Computed values

At the DFT-r2SCAN level, a (110) slab of tetragonal MgIn₂Te₄ (I-4, #82) (remark: may be polar) shows a surface energy of 0.41 J/m².
According to DFT-r2SCAN, a (100) slab of triclinic Ba₈Sr₇Bi₈In₈TiO₄₈ (P1, #1) (remark: may be polar) has a surface energy of 1.15 J/m².
At the DFT-r2SCAN level, a (001) slab of orthorhombic KSrVO₄ (P2₁2₁2₁, #19) shows a surface energy of 0.68 J/m².
At the DFT-r2SCAN level, the (001) surface of Y4IrSi3 (Pmm2) shows a surface energy of 1.05 J/m².
At the DFT-r2SCAN level, a (11-1) slab of monoclinic Zn₂Ge₂AsP₃ (C2, #5) shows a surface energy of 0.83 J/m².
According to r2SCAN+rVV10, the (210) surface of cubic SrTiO3 (Pm-3m) has a surface energy of 1.51 J/m².
According to DFT-r2SCAN, a (032) slab of monoclinic Ag₂HgGeS₄ (Pc, #7) (remark: perhaps lowered by a distortion) has a surface energy of 0.27 J/m².
At the DFT-r2SCAN level, a (100) slab of orthorhombic GdFeO₃ shows a surface energy of 1.23 J/m².
At the DFT-r2SCAN level, a (041) slab of orthorhombic Dy₂Co₂In (Cmmm, #65) shows a surface energy of 1.23 J/m².
At the r2SCAN+rVV10 level, the (11-20) surface of Hf2O (P-31m) shows a surface energy of 2.27 J/m².
According to DFT-r2SCAN, the (0001) surface of ReOs (P-6m2) has a surface energy of 3.01 J/m².
At the DFT-r2SCAN level, a (10-12) slab of hexagonal Ru₇B₃ (P6₃mc, #186) shows a surface energy of 2.75 J/m².
According to DFT-PBEsol, a (10-12) slab of hP12-WB₂ has a surface energy of 2.70 J/m².
According to DFT-r2SCAN, a (311) slab of monoclinic Ba₅Pd₂ (C2/c, #15) has a surface energy of 0.37 J/m².
At the DFT-r2SCAN level, the (010) surface of K2SiAs2 (Ibam) shows a surface energy of 0.21 J/m².
According to r2SCAN+rVV10, a (10-13) slab of hexagonal Cs₆K₃AlSb₄ (P6₃/mmc, #194) (remark: perhaps lowered by a distortion) has a surface energy of 0.34 J/m².
According to r2SCAN+rVV10, a (130) slab of orthorhombic Sr₂La₂O₅ (Cmcm, #63) has a surface energy of 0.86 J/m².
At the DFT-r2SCAN level, the (111) surface of Zr2Ni2In (P4/mbm) (no spin) shows a surface energy of 1.84 J/m².
According to DFT-r2SCAN, a (11-1) slab of monoclinic CuSi₂Sb₃ (Cc, #9) has a surface energy of 0.60 J/m².
At the r2SCAN+rVV10 level, a (110) slab of tetragonal RbPN₂ (I-42d, #122) shows a surface energy of 1.23 J/m².
At the r2SCAN+D4 level, a (40-1) slab of monoclinic SbTeSe (C2/m, #12) shows a surface energy of 0.28 J/m².
At the DFT-r2SCAN level, a (110) slab of orthorhombic SrZnGe₂ (Cmcm, #63) shows a surface energy of 0.69 J/m².
At the DFT-r2SCAN level, a (221) slab of cubic TiWTc₂ (Fm-3m, #225) shows a surface energy of 3.39 J/m².
At the DFT-r2SCAN level, a (310) slab of cubic PbLa₃I₃ (I4₁32, #214) shows a surface energy of 0.39 J/m².
At the DFT-r2SCAN level, a (01-15) slab of rhombohedral Ta₄Os (R-3m, #166) shows a surface energy of 2.85 J/m².
According to DFT-r2SCAN, a (-111) slab of triclinic Ba₈Sr₇RuO₂(O₂)₁₅ (P1, #1) (remark: may be polar) has a surface energy of 0.48 J/m².
According to DFT-r2SCAN, the (100) surface of MgCdBr4 (C2/m) has a surface energy of 0.02 J/m².
At the DFT-r2SCAN level, a (331) slab of cubic LuScRu₂ (Fm-3m, #225) shows a surface energy of 2.06 J/m².
At the DFT-r2SCAN level, the (01-18) surface of Fe2Co2Ge (R-3m) shows a surface energy of 2.19 J/m².
According to r2SCAN+rVV10, a (110) slab of tetragonal Co₄Be₃Ge (P4/mmm, #123) (spin-restricted) has a surface energy of 3.20 J/m².
At the DFT-r2SCAN level, a (01-12) slab of trigonal Ir₂AlGe₂ (P-3m1, #164) shows a surface energy of 1.33 J/m².
According to r2SCAN+rVV10, a (101) slab of orthorhombic Sr₃NiZn₂ (Pnma, #62) has a surface energy of 0.49 J/m².